Within ωB97M(2)//PBE0-D3(BJ), the gas-phase reaction Mn(SiH3)(CO)5 → Mn(SiH3)(CO)4 + CO (remark: this method missed its lab check) is found to have a reaction enthalpy for bond cleavage at 298 K of 221.1 kJ/mol.
The reaction BuPO3H2 → O2P(OH)Bu* + H* (by O-H scission; BuPO3H2 = butylphosphonic acid) on amorphous HfO2 with 6.7 OH per nm² (1.19 nm² cell, gas at 10 Pa) was studied in transition-state theory on ωB97M-V//r²SCAN+rVV10 (remark: r2SCAN+rVV10 missed its lab check on sticking probabilities; a lower path may exist; one patch of a glass that a learned potential made; with estimated vibrations), where its log10 of the surface reaction rate constant relative to the adsorbed state, k in s⁻¹, T = 250 °C equals 12.7.
Within DFT-r2SCAN, an O atom (bonded to 3 Ga; 3.62 Å from the defect) at interstitial H (charge +1; as a hydroxyl; nearest metals Ga at 2.3 Å, Zn at 2.4 Å, Zn at 2.7 Å, Zn at 2.7 Å and Ga at 3.2 Å) in In-Ga-Zn oxide (amorphous, 1:3:2 metal atomic ratio) (remark: not checked against measurements; a learned potential made the glass; without the cell's charged background, about 0.2 eV higher per unit of positive charge; with the core hole its sign may differ) is found to have an initial-state ΔBE(O 1s) vs. the O mean in the defect-free film of -0.11 eV and a ΔE<sub>B</sub>(O 1s, initial state) with respect to the same site in the defect-free cell of 0.14 eV.
Within RPBE//rev-vdW-DF2, CH<sub>3</sub>NC(CH<sub>3</sub>)NCH adsorbed on the Cu(111) surface (remark: the same calculation in rev-vdW-DF2 missed its lab check) is found to have an E<sub>form</sub> (ref. CH<sub>4</sub>(g), NH<sub>3</sub>(g), H<sub>2</sub>(g)) of 7.36 eV.
Within rev-vdW-DF2//r²SCAN+rVV10, the reaction Si2H6(g) → Si2H5* + H* (dissociative adsorption) at facing atoms of two dimer rows (bare Si and bare Si) on 2×1 reconstruction of the clean Si(001) surface (2.36 nm² slab cell) (remark: not checked against measurements) is found to have an adsorption energy prior to reaction, negative for binding of -0.61 eV.
An O atom (bonded to 2 In, 1 Ga and 1 Zn; 3.96 Å from the defect) at an O vacancy holding two H (charge 0; as two H on metals; the missing O was bonded to 3 In; nearest metals In at 1.9 Å, In at 2.2 Å, In at 2.3 Å, Zn at 2.9 Å and Zn at 3.2 Å) in amorphous In-Ga-Zn oxide (In:Ga:Zn = 4:2:3) was studied in DFT-r2SCAN (remark: not checked against measurements; a learned potential made the glass; with the core hole its sign may differ), where its initial-state ΔBE(O 1s) vs. the O mean in the defect-free film equals 0.37 eV and its ΔE<sub>B</sub>(O 1s, initial state) with respect to the same site in the defect-free cell equals -0.09 eV.
Ti on Al's site in Al3Ti (space group I4/mmm) (the 2b Al site, D022 structure) was studied in RPBE + defect scattering theory (remark: not checked against measurements), where its Δρ<sub>0</sub>,avg/c in the dilute limit equals 7.43 μΩ cm per at.%.
the elementary step SiClF* → SiCl* + F* on the Ni-terminated (100) surface of δ-Ni<sub>2</sub>Si (axes b < a < c) was studied in optB88-vdW//rev-vdW-DF2 (remark: not checked against measurements), where its reaction energy with each species adsorbed separately equals 0.55 eV.
Within r²SCAN ΔSCF, a Mo atom (bonded to 1 O at 2.12 Å, 8 Mo at 2.61 to 3.17 Å and 2 Al at 2.66 to 3.06 Å; in the electrode's outer plane) in a stack of Mo(110)/amorphous Al<sub>2</sub>O<sub>3</sub>/Mo(110) stack (remark: atoms' shifts narrowly missed their lab check; one small model of the interface; the stack has a lower, rebuilt form) is found to have a Mo 3d5/2 BE (vs. E<sub>F</sub>, calibrated to one measured line) of 228.04 eV and a Mo 3d CLS vs. mean BE inside the electrode of -0.04 eV.
an isolated neutral Ir–Ir atom pair (lowest-energy state found, zero impact parameter, as a function of c.m. collision energy) was studied in scalar-relativistic CCSD(T) (remark: not checked against measurements; lacks spin-orbit coupling, which matters here), where its minimum internuclear distance at a collision energy of 3 eV equals 1.744 Å, its minimum internuclear distance at a collision energy of 10 eV equals 1.617 Å, its minimum internuclear distance at a collision energy of 30 eV equals 1.446 Å, its minimum internuclear distance at a collision energy of 100 eV equals 1.223 Å and its minimum internuclear distance at a collision energy of 300 eV equals 1.006 Å.
Within B2GP-PLYP-D3(BJ)//ωB97X-D3(BJ), the gas-phase dissociative electron attachment e⁻ + Ru(EtCp)(CO)2 → Ru(CO)2⁻ + EtCp (remark: not checked against measurements) is found to have a thermodynamic threshold energy at 0 K of 2.84 eV.
An In atom (neighbours O at 2.05, 2.06, 2.10 and 2.11 Å; H at 2.43 Å; nearest metal Zn at 3.18 Å; 2.43 Å from the defect) at interstitial H (charge 0; as H on metal; nearest metals Zn at 1.7 Å, In at 2.4 Å, Zn at 2.7 Å, Zn at 3.0 Å and Zn at 3.8 Å) in low-density a-InGaZnO<sub>4</sub> (ρ = 5.53 g/cm³) was studied in HSE06 on r²SCAN geometries (remark: a learned potential made the glass; the structure isn't a minimum in HSE06; this method's Ga and In couplings were 30 to 70% too small in two measured radicals; the isotropic part lacks core polarization; this form is never the stable one in HSE06), where its ¹¹⁵In isotropic hyperfine coupling constant equals -140 MHz, its principal ¹¹⁵In hyperfine coupling constant of least magnitude equals -136 MHz, its ¹¹⁵In A-tensor principal value (middle by absolute value) equals -139 MHz and its ¹¹⁵In HFCC (largest-magnitude principal component) equals -144 MHz.